Li2SiS3 in Cc by r²SCAN => frequency of the lowest Γ-point optical mode (negative values denote imaginary frequencies) 99.39 cm^-1, mean clamped-ion dielectric constant 4.048, orientationally averaged refractive index in the long-wavelength limit 2.012
ZrNiAl-type LaPdSn, [11-20] axis strained uniaxially by +4.5% by HSE => frequency of the lowest Γ-point optical mode (negative values denote imaginary frequencies) 68.09 cm^-1
La2SeO5 in Aem2, under an applied pressure of 2 GPa by GGA-PBEsol => frequency of the lowest Γ-point optical mode (negative values denote imaginary frequencies) -41.50 cm^-1, mean clamped-ion dielectric constant 4.176, orientationally averaged refractive index in the long-wavelength limit 2.044
SrCd2Sn2 in I4/mmm by GGA-PBEsol => frequency of the lowest Γ-point optical mode (negative values denote imaginary frequencies) -35.82 cm^-1
lutetium scandium sulfide (Lu3ScS8) in P1 by MACE-MPA-0 (machine-learned potential) => frequency of the lowest Γ-point optical mode (negative values denote imaginary frequencies) 60.61 cm^-1
Sr4PbS5 in I4/mmm by r²SCAN => frequency of the lowest Γ-point optical mode (negative values denote imaginary frequencies) 10.97 cm^-1
InGa4N2As3 in R3m by SevenNet-0 (machine-learned potential) => frequency of the lowest Γ-point optical mode (negative values denote imaginary frequencies) 33.04 cm^-1
AgNCO in R-3, under an applied pressure of 4 GPa by GGA-PBEsol => frequency of the lowest Γ-point optical mode (negative values denote imaginary frequencies) 18.91 cm^-1, mean clamped-ion dielectric constant 4.309, orientationally averaged refractive index in the long-wavelength limit 2.076, Δn (ne − no) 0.451
YSbSe in I4/mmm by SevenNet-0 (machine-learned potential) => frequency of the lowest Γ-point optical mode (negative values denote imaginary frequencies) 33.92 cm^-1
intermetallic LiRhPdZn in F-43m by HSE => frequency of the lowest Γ-point optical mode (negative values denote imaginary frequencies) 164.3 cm^-1
LuTiN2 in R-3m by r²SCAN => frequency of the lowest Γ-point optical mode (negative values denote imaginary frequencies) 163.8 cm^-1, basal-plane ρe-ph at room temperature 20.42 μΩ·cm, c-axis resistivity due to electron-phonon scattering at room temperature 16.22 μΩ·cm, λ 0.482, electron mean free path λ (300 K) 5.857 nm
intermetallic BaMg3La2 in P4/mmm, [110] axis strained uniaxially by -3% by GGA-PBEsol => frequency of the lowest Γ-point optical mode (negative values denote imaginary frequencies) 58.94 cm^-1